Simulation summary

We ran r2SCAN+SOC on K$_{2}$BePo$_{2}$ (Ibam) and found that its r2SCAN gap with the coupling is 1.66 eV.

When Sr4As3 (Pbam) is calculated with r2SCAN+SOC, the r2SCAN gap with the coupling is 0.84 eV.

We ran r2SCAN+SOC on beta-lead(II) orthovanadate and found that its r2SCAN gap with the coupling is 3.11 eV.

We ran r2SCAN+SOC on NaInTe2 (I4/mcm) and found that its r2SCAN gap with the coupling is 0.90 eV.

When Na$_{2}$SrThBr$_{8}$ (P2/m) is calculated with r2SCAN+SOC, the r2SCAN gap with the coupling is 3.36 eV.

When C2H8I3NSn (Pna21) is calculated with r2SCAN+SOC, the r2SCAN gap with the coupling is 2.80 eV.

We ran r2SCAN+SOC on Cs$_{2}$LiCuH$_{4}$ (Fddd) and found that its r2SCAN gap with the coupling is 2.32 eV.

We ran r2SCAN+SOC on rhombohedral Ba2PbCeO6 (R-3, #148) and found that its r2SCAN gap with the coupling is 2.34 eV.

We ran r2SCAN+SOC on Ba$_{2}$(O$_{2}$)F$_{2}$ (P2$_{1}$/c) and found that its r2SCAN gap with the coupling is 3.84 eV.

When La2MgZrO6 (R-3) is calculated with r2SCAN+SOC, the r2SCAN gap with the coupling is 4.76 eV.

We ran r2SCAN+SOC on CsSc3(SeO3)2F6 (P-3m1) and found that its r2SCAN gap with the coupling is 4.85 eV.

When Sr$_{4}$Sb$_{6}$O$_{19}$ (I23) is calculated with r2SCAN+SOC, the r2SCAN gap with the coupling is 2.46 eV.

When 2H-tungsten(IV) selenide is calculated with r2SCAN+SOC, the r2SCAN gap with the coupling is 1.07 eV. In experiments on it, the band gap is 1.2 eV (2H, bulk, indirect).

When KLiSnSe$_{2}$ (C2/m) is calculated with r2SCAN+SOC, the r2SCAN gap with the coupling is 1.28 eV.

When SrCaMgBr$_{6}$ (P-31c) is calculated with r2SCAN+SOC, the r2SCAN gap with the coupling is 5.01 eV.

We ran r2SCAN+SOC on ordered In$_{1.5}$Ga$_{0.5}$F$_{3}$ (Fmmm) and found that its r2SCAN gap with the coupling is 1.34 eV.